Calculated properties

When EuSbO₄ [P2₁/c, monoclinic] is calculated with r²SCAN, the gap slope with pressure is 8.3 meV/GPa, the calculated gap slope with log volume is -1.24 eV, the calculated least direct gap slope with log volume is -1.18 eV, the log moment slope with log volume is 0.14 and the hydrostatic bulk modulus is 150 GPa.
We ran r²SCAN on the gold tin antimonide Au₃Sn₂Sb [C2/c, monoclinic] and found that its nearest neighbours (Au–Sb) is 2.75 Å and its nearest neighbours (Au–Sn) is 2.78 Å.
When the manganese rhodium nitride Mn₂RhN [R3m, rhombohedral] is calculated with r²SCAN, the reflectance (450 nm) is 52 %, the reflectance (550 nm) is 54 %, the reflectance (633 nm) is 59 % and the reflectance (650 nm) is 60 %.
When intermetallic SrPdAu₄ [P6̄m2, hexagonal] is calculated with r²SCAN, the elastic constant (C11) is 151 GPa, the elastic constant (C12) is 80.0 GPa, the elastic constant (C13) is 84.0 GPa, the elastic constant (C33) is 202 GPa and the elastic constant (C44) is 33.9 GPa.
We ran r²SCAN on the barium platinum gallium germanide Ba₂Pt₆GaGe [R3̄m, rhombohedral] and found that its states at the Fermi level per eV per atom of its element (Ba 5d) is 0.30, its states at the Fermi level per eV per atom of its element (Pt 5d) is 0.41, its states at the Fermi level per eV per atom of its element (Ga 4s) is 0.021, its states at the Fermi level per eV per atom of its element (Ga 4p) is 0.30, its states at the Fermi level per eV per atom of its element (Ge 4s) is 0.027 and its states at the Fermi level per eV per atom of its element (Ge 4p) is 0.65.
We ran r²SCAN on the holmium chromium silicide HoCr₂Si₂ [I4/mmm, tetragonal] and found that its formation energy is -0.57 eV per atom.
When Ca₂TeS [P6₃/mmc, hexagonal] is calculated with r2SCAN+rVV10, the shear modulus is 34.2 GPa, the Young's modulus is 83.8 GPa, the Poisson ratio is 0.23, the density is 3.66 g/cm³, the hydrostatic bulk modulus is 50.8 GPa and the universal anisotropy index is 0.09.
We ran r²SCAN on CaPdCuGe2 [I-4m2] and found that its width of hyperbolic range is 0.00 eV and its mean interband ε2 from 800 to 2500 nm is 18.
We ran r²SCAN on AgSeS [P2/m, monoclinic] and found that its interband ε2 (0.5 eV) is 14, its interband ε2 (0.75 eV) is 7.0, its interband ε2 (1 eV) is 3.3, its interband ε2 (1.25 eV) is 4.4, its interband ε2 (1.5 eV) is 5.0 and its interband ε2 (2 eV) is 3.5.
When the scandium aluminum germanide ScAl₃Ge₃ [R3̄, rhombohedral] is calculated with r²SCAN, the mean interband ε2 from 800 to 2500 nm is 13.
When CsCuNpTe3 [Cmcm] is calculated with r2SCAN+rVV10, the band centre from the valence band top (filled shells, Np 5f) is -0.91 eV, the electrons per atom (filled shells, Te 5s) is 1.7, the band centre from the valence band top (filled shells, Te 5s) is -10.46 eV, the electrons per atom (filled shells, Te 5p) is 4.6 and the band centre from the valence band top (filled shells, Te 5p) is -1.95 eV.
We ran r²SCAN on SrZnOSe [Pnma, orthorhombic] and found that its gap slope with pressure is 64.0 meV/GPa, its calculated gap slope with log volume is -3.93 eV, its calculated least direct gap slope with log volume is -3.93 eV and its hydrostatic bulk modulus is 61.3 GPa.
We ran r²SCAN on SrCaAu3 [Cmcm] and found that its formation energy is -0.82 eV per atom.
When thallium(III) sulfide [Cmc2₁, orthorhombic] is calculated with r2SCAN+rVV10, the electrons per atom (filled shells, Tl 6s) is 1.9, the band centre from the valence band top (filled shells, Tl 6s) is -4.82 eV, the electrons per atom (filled shells, Tl 6p) is 0.9, the electrons per atom (filled shells, S 3p) is 4.3 and the band centre from the valence band top (filled shells, S 3p) is -3.52 eV.
We ran r²SCAN on LaCu6Ga4 [P-6m2] and found that its width of hyperbolic range is 0.00 eV and its mean interband ε2 from 800 to 2500 nm is 48.
We ran r²SCAN on the cesium potassium erbium fluoride Cs₂KErF₆ [I4/m, tetragonal] and found that its nearest neighbours (Er–F) is 2.14 Å, its nearest neighbours (K–F) is 2.57 Å and its nearest neighbours (Cs–F) is 3.14 Å.